{"formula": "trigonal In3Sb2", "sg": "P-3m1", "xc": "r2SCAN+rVV10", "density ρ [g/cc]": 7.00, "crystal binding energy relative to isolated atoms [eV per atom]": 2.63, "total DOS at the Fermi energy [per eV per atom]": 0.473}
{"formula": "orthorhombic Ba2Ir9Al9", "sg": "Amm2", "xc": "r2SCAN+rVV10", "density ρ [g/cc]": 11.31, "signed distance to the hull of all other phases (positive above) [meV atom⁻¹]": 94, "crystal binding energy relative to isolated atoms [eV per atom]": 6.15, "total DOS at the Fermi energy [per eV per atom]": 0.28}
{"formula": "CaTbScO4", "sg": "Pnma", "xc": "r2SCAN", "density ρ [g/cc]": 5.81, "signed distance to the hull of all other phases (positive above) [meV atom⁻¹]": 31}
{"formula": "Zn2InSbTe2", "sg": "Imm2", "xc": "r2SCAN+rVV10", "density ρ [g/cc]": 5.68, "signed distance to the hull of all other phases (positive above) [meV atom⁻¹]": 37, "crystal binding energy relative to isolated atoms [eV per atom]": 2.69}
{"formula": "hexagonal Nb4InB6S2", "sg": "P-6m2", "xc": "r2SCAN", "density ρ [g/cc]": 6.25, "signed distance to the hull of all other phases (positive above) [meV atom⁻¹]": 11, "crystal binding energy relative to isolated atoms [eV per atom]": 6.31, "total DOS at the Fermi energy [per eV per atom]": 0.30}
{"formula": "triclinic Ca7CuAl17Se32", "sg": "P1", "xc": "r2SCAN", "density ρ [g/cc]": 3.82, "signed distance to the hull of all other phases (positive above) [meV atom⁻¹]": 42, "crystal binding energy relative to isolated atoms [eV per atom]": 4.10}
{"formula": "orthorhombic ErBiS3", "sg": "Pnma", "xc": "r2SCAN+rVV10", "density ρ [g/cc]": 6.93}
{"formula": "trigonal CsLi2NdAs2", "sg": "P-3m1", "xc": "vdW-DF-cx", "density ρ [g/cc]": 4.73, "signed distance to the hull of all other phases (positive above) [meV atom⁻¹]": 22}
{"formula": "orthorhombic BaLuYSn2Se", "sg": "Amm2", "xc": "r2SCAN+rVV10", "density ρ [g/cc]": 6.86, "signed distance to the hull of all other phases (positive above) [meV atom⁻¹]": 105, "crystal binding energy relative to isolated atoms [eV per atom]": 4.71, "total DOS at the Fermi energy [per eV per atom]": 0.47}
{"formula": "rhombohedral LiCa3CuO6", "sg": "R-3c", "xc": "r2SCAN", "density ρ [g/cc]": 3.85, "signed distance to the hull of all other phases (positive above) [meV atom⁻¹]": 63, "crystal binding energy relative to isolated atoms [eV per atom]": 4.78}
{"formula": "monoclinic LaAgTe2", "sg": "P21/c", "xc": "r2SCAN+rVV10", "density ρ [g/cc]": 7.00, "signed distance to the hull of all other phases (positive above) [meV atom⁻¹]": 6, "crystal binding energy relative to isolated atoms [eV per atom]": 4.33}
{"formula": "B20 cobalt monosilicide", "sg": "P213", "xc": "r2SCAN", "density ρ [g/cc]": 6.86, "signed distance to the hull of all other phases (positive above) [meV atom⁻¹]": -105, "crystal binding energy relative to isolated atoms [eV per atom]": 5.18, "total DOS at the Fermi energy [per eV per atom]": 0.14, "measured": "density = 6.582 g/cm³ (X-ray)"}
{"formula": "rhombohedral NaCo3GeO8", "sg": "R-3m", "xc": "r2SCAN", "density ρ [g/cc]": 4.36, "signed distance to the hull of all other phases (positive above) [meV atom⁻¹]": 25, "crystal binding energy relative to isolated atoms [eV per atom]": 4.66, "total DOS at the Fermi energy [per eV per atom]": 0.20}
{"formula": "GeSb4S8", "sg": "F-43m", "xc": "r2SCAN", "density ρ [g/cc]": 3.93, "crystal binding energy relative to isolated atoms [eV per atom]": 3.18}
{"formula": "AcCu7In6O14", "sg": "R-3", "xc": "HSE06", "density ρ [g/cc]": 6.50, "signed distance to the hull of all other phases (positive above) [meV atom⁻¹]": 37}
{"formula": "cubic La3Au3Sb4", "sg": "I-43d", "xc": "r2SCAN+rVV10", "density ρ [g/cc]": 9.47, "signed distance to the hull of all other phases (positive above) [meV atom⁻¹]": -71, "crystal binding energy relative to isolated atoms [eV per atom]": 4.58}
{"formula": "orthorhombic Cu2Se (copper(I) selenide)", "sg": "Pnnm", "xc": "r2SCAN+rVV10", "density ρ [g/cc]": 6.98, "signed distance to the hull of all other phases (positive above) [meV atom⁻¹]": 74, "crystal binding energy relative to isolated atoms [eV per atom]": 3.72, "total DOS at the Fermi energy [per eV per atom]": 0.02, "measured": "Cu2Se (berzelianite, Fm-3m): density = 6.835 g/cm³ (X-ray); Cu2Se (phase not stated): cohesive energy = 3.34 eV per atom (heats of formation)"}
{"formula": "cubic KWO3", "sg": "Pm-3m", "xc": "r2SCAN", "density ρ [g/cc]": 7.45, "signed distance to the hull of all other phases (positive above) [meV atom⁻¹]": -8, "crystal binding energy relative to isolated atoms [eV per atom]": 5.80, "total DOS at the Fermi energy [per eV per atom]": 0.20}
{"formula": "monoclinic MgIn2SiP4", "sg": "Pc", "xc": "r2SCAN+rVV10", "density ρ [g/cc]": 3.66, "signed distance to the hull of all other phases (positive above) [meV atom⁻¹]": 10, "crystal binding energy relative to isolated atoms [eV per atom]": 3.69}
{"formula": "monoclinic LiCaAlN2", "sg": "P21/c", "xc": "r2SCAN", "density ρ [g/cc]": 2.98, "signed distance to the hull of all other phases (positive above) [meV atom⁻¹]": -23, "crystal binding energy relative to isolated atoms [eV per atom]": 4.59}
{"formula": "TlAcW2O8", "sg": "I-4", "xc": "r2SCAN", "density ρ [g/cc]": 7.93, "signed distance to the hull of all other phases (positive above) [meV atom⁻¹]": 18, "crystal binding energy relative to isolated atoms [eV per atom]": 6.24}
{"formula": "Ag7Ga6Te13", "sg": "C2221", "xc": "r2SCAN", "density ρ [g/cc]": 5.89, "signed distance to the hull of all other phases (positive above) [meV atom⁻¹]": 12, "crystal binding energy relative to isolated atoms [eV per atom]": 2.87, "total DOS at the Fermi energy [per eV per atom]": 0.17}
{"formula": "Pb2AcBr2F5", "sg": "C2/m", "xc": "r2SCAN+rVV10", "density ρ [g/cc]": 7.99, "signed distance to the hull of all other phases (positive above) [meV atom⁻¹]": 38, "crystal binding energy relative to isolated atoms [eV per atom]": 4.69}
{"formula": "trigonal MgNiO3", "sg": "P-31c", "xc": "r2SCAN+rVV10", "density ρ [g/cc]": 4.72, "signed distance to the hull of all other phases (positive above) [meV atom⁻¹]": 26, "crystal binding energy relative to isolated atoms [eV per atom]": 4.82}
{"formula": "CoRh3", "sg": "P63/mmc", "xc": "r2SCAN", "density ρ [g/cc]": 11.54, "signed distance to the hull of all other phases (positive above) [meV atom⁻¹]": 17, "crystal binding energy relative to isolated atoms [eV per atom]": 5.24, "total DOS at the Fermi energy [per eV per atom]": 0.78}
{"formula": "orthorhombic Sc2Hf3", "sg": "Cmcm", "xc": "r2SCAN", "density ρ [g/cc]": 8.98, "signed distance to the hull of all other phases (positive above) [meV atom⁻¹]": 11, "crystal binding energy relative to isolated atoms [eV per atom]": 5.42, "total DOS at the Fermi energy [per eV per atom]": 0.96}
{"formula": "hexagonal ordered Mg0.8Cd0.2S", "sg": "P63/mmc", "xc": "r2SCAN+rVV10", "density ρ [g/cc]": 3.39, "signed distance to the hull of all other phases (positive above) [meV atom⁻¹]": 52, "crystal binding energy relative to isolated atoms [eV per atom]": 3.86}
{"formula": "monoclinic AuHf30SbC15TeBr28", "sg": "Cm", "xc": "r2SCAN", "density ρ [g/cc]": 6.86, "signed distance to the hull of all other phases (positive above) [meV atom⁻¹]": 42, "crystal binding energy relative to isolated atoms [eV per atom]": 5.89, "total DOS at the Fermi energy [per eV per atom]": 0.12}
{"formula": "hexagonal Fe9Ge2As", "sg": "P63/mmc", "xc": "r2SCAN", "density ρ [g/cc]": 8.06, "signed distance to the hull of all other phases (positive above) [meV atom⁻¹]": 43, "crystal binding energy relative to isolated atoms [eV per atom]": 4.42, "total DOS at the Fermi energy [per eV per atom]": 0.53}
{"formula": "rhombohedral Mg4Pd5Sb4", "sg": "R3m", "xc": "r2SCAN+rVV10", "density ρ [g/cc]": 7.33, "signed distance to the hull of all other phases (positive above) [meV atom⁻¹]": 8, "crystal binding energy relative to isolated atoms [eV per atom]": 3.76, "total DOS at the Fermi energy [per eV per atom]": 0.35}
{"formula": "orthorhombic CsSr2Au3", "sg": "Cmcm", "xc": "r2SCAN", "density ρ [g/cc]": 7.62, "signed distance to the hull of all other phases (positive above) [meV atom⁻¹]": 20, "crystal binding energy relative to isolated atoms [eV per atom]": 3.07, "total DOS at the Fermi energy [per eV per atom]": 0.41}
{"formula": "hexagonal Fe3GaTe2 (FGaT)", "sg": "P63/mmc", "xc": "r2SCAN", "density ρ [g/cc]": 6.63, "signed distance to the hull of all other phases (positive above) [meV atom⁻¹]": 90, "crystal binding energy relative to isolated atoms [eV per atom]": 3.67, "total DOS at the Fermi energy [per eV per atom]": 0.61}